Calculated properties

When NaCl-type AlN with B substituting 2.08% of the cations (σ = 0, single SQS configuration, Al47BN48) is calculated with r2SCAN (remark: not checked against measurements), the lattice parameter a is 4.041 Å. When NaCl-type GaN with Lu substituting 16.7% of the cations (σ = 0, single SQS configuration, Ga40Lu8N48) is calculated with PBEsol (remark: not checked against measurements), the lattice parameter a is 4.325 Å. We ran LDA on wurtzite AlN containing 41.7 at.% scandium relative to total cations ((0001) film, εxx = εyy = 0%, single SQS cell (Al28Sc20N48)) (remark: not checked against measurements) and found that its lattice parameter a is 3.302 Å and its cell parameter c is 4.841 Å. When rutile TiO2 codoped with 2 Al_Ti and 2 Ta_Ti per 8 f.u. (lowest arrangement found, stress-free, space group Imma, the ideal rutile cell's axes a ≤ b) is calculated with LDA (remark: not checked against measurements), the lattice parameter a is 4.550 Å, the unit-cell edge length b is 4.550 Å, the unit-cell edge length c is 2.931 Å, the V/Z is 30.34 Å^3 and the greatest deviation of any interaxial angle from 90° is 0.1 deg. We ran PBEsol on wurtzite-structure AlN containing 25 at.% zinc and 8.33 at.% tungsten relative to total cations (σ = 0, single SQS configuration, Al32Zn12W4N48) (remark: not checked against measurements) and found that its lattice parameter a is 3.177 Å and its cell parameter c is 5.085 Å. We ran LDA on wurtzite-structure AlN containing 16.7 at.% magnesium and 16.7 at.% tin relative to total cations (σ = 0, single SQS configuration, Al32Mg8Sn8N48) (remark: not checked against measurements) and found that its lattice parameter a is 3.190 Å and its cell parameter c is 5.104 Å. We ran r2SCAN+rVV10 on layered hexagonal (held flat) AlN with Sc on 50% of the cation sites (clamped to the wurtzite phase's (0001) plane at -1% biaxial strain, one quasi-random Al24Sc24N48 cell) (remark: not checked against measurements) and found that its lattice parameter a is 3.351 Å and its cell parameter c is 4.497 Å. When Al0.75Sc0.25N in the zinc blende structure with zinc occupying 4.17% of the cation sites and oxygen 4.17% of the anion sites (σ = 0, single SQS configuration, Al34Sc12Zn2N46O2) is calculated with PBEsol (remark: not checked against measurements), the lattice parameter a is 4.500 Å. When wurtzite BeO containing 4.17 at.% magnesium relative to total cations (σ = 0, single SQS configuration, Be46Mg2O48) is calculated with PBEsol (remark: not checked against measurements), the lattice parameter a is 2.718 Å and the cell parameter c is 4.400 Å. When wurtzite AlN with Sr on 25% of the cation sites and Zr on 25% of the cation sites (stress-free, one quasi-random Al24Sr12Zr12N48 cell) is calculated with r2SCAN+rVV10 (remark: not checked against measurements), the lattice parameter a is 3.469 Å and the cell parameter c is 5.248 Å. We ran LDA on polar o-HfO2 co-doped on the cation sublattice with Ga (12.5%) and Ta (12.5%) (σ = 0, single SQS configuration, Hf24Ga4Ta4O64) (remark: not checked against measurements) and found that its lattice parameter a is 5.187 Å, its cell parameter b is 4.925 Å and its cell parameter c is 4.966 Å. We ran HSE06 on wurtzite-structure AlN containing 8.33 at.% zinc and 4.17 at.% tantalum relative to total cations (σ = 0, single SQS configuration, Al42Zn4Ta2N48) (remark: not checked against measurements) and found that its lattice parameter a is 3.134 Å and its cell parameter c is 5.006 Å.